First-principles data

[SevenNet-0 (machine-learned potential)] orthorhombic NiPdFe₃Mn₃ (Cmcm, No. 63), at 4.5 GPa: average volume per atom = 12 Å³/atom
[B1WC] PNO2F6 (C2/m): calculated lowest direct bandgap = 5.432 eV